DFT results

[r²SCAN+rVV10] Fr2NaBiBr6 (Fm-3m): computed VBM–CBM gap = 3.5 eV
[r2SCAN] Ba6Sr23 (Fm-3m): net magnetization = 0.1 μ_B/atom
[r²SCAN+U shifted to the HSE06 gap] orthorhombic RbMgTiF6 (Imma): energy at which direct absorption first reaches 1 per micrometre = 5.42 eV, computed absorption onset relative to the band gap = 2.14 eV, energy at which direct absorption first reaches 10 per micrometre = 8.12 eV, direct contribution to the absorption coefficient at 589 nm = 0.00 per μm, theoretical maximum power conversion efficiency of a 0.5 μm thick solar cell from direct absorption = 0.2 %
[r²SCAN+rVV10 shifted to the HSE06 gap] Sc2GeSe4 (Fd-3m): long-wavelength limit of the optical refractive index n_∞ = 3.47, ε_∞ = 12.0, n(589 nm) = 2.90, energy at which direct absorption first reaches 1 per micrometre = 1.29 eV, computed absorption onset relative to the band gap = 0.04 eV, energy at which direct absorption first reaches 10 per micrometre = 1.30 eV
[r2SCAN] monoclinic Ag5Al2 (C2/c): elastic tensor component C11 = 160 GPa, elastic tensor component C12 = 87.7 GPa, elastic tensor component C13 = 80.1 GPa, elastic tensor component C22 = 137 GPa, elastic tensor component C23 = 90.8 GPa, elastic tensor component C33 = 159 GPa
[r2SCAN] monoclinic LiAc2TcO6 (P21/c): ΔH_f = -2.8 eV per atom
[r2SCAN] K3Sm(PO4)2 (P21/m): K = 57.6 GPa
[r²SCAN+U] LiFe(SO4)(OH) (P21/c): calculated density = 3.18 g/cm³
[r²SCAN+rVV10] MgHgSn2As4 (I-4): CBM effective mass = 0.03 m_0
[r2SCAN] monoclinic PtGeSe3 (C2/m): r²SCAN bandgap excluding SOC = 0.87 eV
[r2SCAN] tetragonal Y3RuPt2 (P4/mmm): interband part of Im ε(ω) at a photon energy of 3 eV = 7.3, interband part of Im ε(ω) at a photon energy of 5 eV = 9.5
[r2SCAN] Pt2AuTe3 (P-3m1): ⟨V_Bader⟩(Pt) = 21.0 Å³, ⟨V_Bader⟩(Au) = 23.5 Å³, ⟨V_Bader⟩(Te) = 25.5 Å³
[r²SCAN+rVV10] rhombohedral Bi2MgTe4 (R-3m): ⟨V_Bader⟩(Bi) = 26.7 Å³, ⟨V_Bader⟩(Mg) = 7.0 Å³, ⟨V_Bader⟩(Te) = 42.6 Å³
[r2SCAN] hexagonal Mg3Pd5Ag (P63/mcm): shortest Mg–Pd bond length = 2.54 Å, closest Ag–Ag contact distance = 2.72 Å, closest Pd–Pd contact distance = 2.72 Å
[r²SCAN+rVV10] wurtzite GaSb (P63mc): modulus of rigidity = 34.8 GPa, tensile modulus = 86.4 GPa, Poisson's ratio (μ) = 0.24, calculated density = 5.60 g/cm³, K = 55.7 GPa, A^U = 0.24; vs lab value: GaSb (F-43m): Young's modulus = 85 GPa (polycrystal, 298 K), density = 5.6137 g/cm³ (single crystal, 298 K), bulk modulus = 57.92 GPa; GaSb (phase not stated): shear modulus = 34.2 GPa (isotropic average); GaSb (zincblende, F-43m): Poisson's ratio = 0.31
[r2SCAN] BiHfNbO6 (P42nm): ⟨q_Bader⟩(Bi) = 2.03 e, ⟨q_Bader⟩(Hf) = 2.74 e, ⟨q_Bader⟩(Nb) = 2.89 e, ⟨q_Bader⟩(O) = -1.28 e